DFT results

With r2SCAN with a full core hole, we obtain for an O atom (neighbours Zn at 1.98 Å (which has 4 O), Zn at 1.99 Å (5 O), In at 2.04 Å (4 O), Zn at 2.18 Å (4 O); 3.21 Å from the defect) at an O vacancy (charge +2; the missing O was bonded to 2 In and 1 Ga; nearest metals Ga at 1.9 Å, In at 2.4 Å, In at 2.6 Å, Ga at 3.5 Å and Ga at 3.5 Å) in a-InGaZnO4 (cooling rate 270 K/ps) (1 eV line broadening, absolute energy scale set by the measured peak of ZnO) (remark: such values missed their lab check; a learned potential made the glass) a peak energy of the O K-edge absorption (5th of 5 peaks) of 544.5 eV. With r2SCAN with a full core hole, we obtain for an O atom (neighbours Zn at 1.85 Å (which has 4 O), Zn at 1.86 Å (4 O), In at 2.02 Å (6 O); 3.45 Å from the defect) at an O vacancy (charge +2; the missing O was bonded to 4 Zn; nearest metals Zn at 2.4 Å, Zn at 2.5 Å, Zn at 2.6 Å, Zn at 2.6 Å and Zn at 3.3 Å) in amorphous In-Zn-O with In:Zn = 1:3 (1 eV line broadening, absolute energy scale set by the measured peak of ZnO) (remark: such values missed their lab check; a learned potential made the glass; includes a lasting rearrangement of the glass) a peak energy of the O K-edge absorption (5th of 5 peaks) of 541.9 eV. With LAK with a full core hole on r2SCAN geometries, we obtain for an O atom (neighbours In at 2.17 Å (which has 4 O), In at 2.20 Å (6 O), In at 2.21 Å (5 O), In at 2.42 Å (5 O); 2.63 Å from the defect) at an O vacancy (charge 0; the missing O was bonded to 3 In; nearest metals In at 1.8 Å, In at 2.2 Å, In at 2.3 Å, In at 2.8 Å and Ga at 3.8 Å) in amorphous In-Ga oxide (In:Ga = 3:1) (1 eV broadening, energy scale calibrated to ZnO's measured peak) (remark: such values missed their lab check; a learned potential made the glass) a peak energy of the O K-edge absorption (5th of 5 peaks) of 544.7 eV. Calculations on an O atom (neighbours Zn at 1.94 Å (which has 3 O), In at 2.09 Å (6 O), In at 2.16 Å (6 O); 3.1 Å from the defect) at an O vacancy (charge 0; the missing O was bonded to 1 In, 1 Ga and 1 Zn; nearest metals Zn at 1.5 Å, Ga at 1.7 Å, In at 2.7 Å, Zn at 3.2 Å and Zn at 3.4 Å) in a-InGaZnO (In:Ga:Zn = 5:1:6) (1 eV line broadening, absolute energy scale set by the measured peak of ZnO) with LAK with a full core hole on r2SCAN geometries (remark: such values missed their lab check; a learned potential made the glass; it may ionize in a larger cell) yield a peak energy of the O K-edge absorption (5th of 5 peaks) of 544.4 eV. With r2SCAN with half a core hole, we obtain for an O atom (neighbours Zn at 1.98 Å (which has 4 O), In at 2.14 Å (6 O), In at 2.23 Å (6 O), In at 2.24 Å (6 O)) in a-InGaZnO (In:Ga:Zn = 3:1:2) (quenched, defect-free, sample ID 2, 1 eV broadening applied, energy calibrant: measured ZnO peak) (remark: such values missed their lab check; a learned potential made the glass) a peak energy of the O K-edge absorption (5th of 6 peaks) of 540.5 eV and a peak energy of the O K-edge absorption (6th of 6 peaks) of 545.8 eV. With r2SCAN with half a core hole, we obtain for an O atom (neighbours In at 2.02 Å (which has 5 O), In at 2.14 Å (6 O), In at 2.14 Å (6 O)) in a-InGaZnO (In:Ga:Zn = 2:1:1) (quenched, defect-free, sample ID 2, 1 eV broadening applied, energy calibrant: measured ZnO peak) (remark: such values missed their lab check; a learned potential made the glass) a peak energy of the O K-edge absorption (5th of 5 peaks) of 544.8 eV. Calculations on an O atom (neighbours Zn at 1.95 Å (which has 4 O), In at 2.11 Å (5 O), In at 2.18 Å (5 O), Zn at 2.21 Å (5 O); 2.82 Å from the defect) at an O vacancy (charge +2; the missing O was bonded to 1 In and 3 Zn; nearest metals Zn at 2.4 Å, Zn at 2.4 Å, Zn at 2.4 Å, In at 2.6 Å and Zn at 3.1 Å) in a-InGaZnO (In:Ga:Zn = 1:1:4) (1 eV line broadening, absolute energy scale set by the measured peak of ZnO) with LAK with a full core hole on r2SCAN geometries (remark: such values missed their lab check; a learned potential made the glass; includes a lasting rearrangement of the glass) yield a peak energy of the O K-edge absorption (5th of 5 peaks) of 544.3 eV. Calculations on an O atom (neighbours Ga at 1.97 Å (which has 5 O), Zn at 2.12 Å (5 O), In at 2.19 Å (5 O), In at 2.23 Å (6 O)) in a-InGaZnO (In:Ga:Zn = 4:1:1) (quenched, defect-free, sample ID 4, 1 eV broadening applied, energy calibrant: measured ZnO peak) with r2SCAN with a full core hole (remark: such values missed their lab check; a learned potential made the glass) yield a peak energy of the O K-edge absorption (5th of 5 peaks) of 544.7 eV. Calculations on an O atom (neighbours Ga at 1.85 Å (which has 4 O), Ga at 1.89 Å (4 O), Ga at 2.05 Å (5 O); 3.57 Å from the defect) at an O vacancy (charge 0; the missing O was bonded to 2 Ga; nearest metals Ga at 1.3 Å, Ga at 1.6 Å, Ga at 3.0 Å, Ga at 3.5 Å and Ga at 3.7 Å) in amorphous form of Ga2O3 (1 eV line broadening, absolute energy scale set by the measured peak of ZnO) with r2SCAN with half a core hole (remark: such values missed their lab check; a learned potential made the glass; includes a lasting rearrangement of the glass) yield a peak energy of the O K-edge absorption (5th of 5 peaks) of 547.3 eV.